DFT results

Crystal, Space group, Case, Method, Remark, Conduction-band effective mass [m₀]
tetragonal Hf₂SnGeO₈, I-4m2, -, mBEEF, -, 0.46
trigonal BSe, P-3m1, "2D sheet, layer count 2", HSE06+D3, -, 0.34
monoclinic Hf₂ZrTiS₈, Pm, -, r2SCAN+D3(BJ), doubtful, 0.80
WTe2, P-6m2, "sheet, 2 layers", r2SCAN+rVV10, -, 0.30
monoclinic In₂S₅, C2/m, -, rev-vdW-DF2, -, 0.29
monoclinic TaMoReS₆, Cm, -, r2SCAN+D3(BJ), -, 0.87
tetragonal LiAgUF₈, I-4m2, -, DFT (r2SCAN), doubtful, 7.15
tetragonal Ag₂InBS₄, I-4, -, DFT-PBEsol, -, 0.17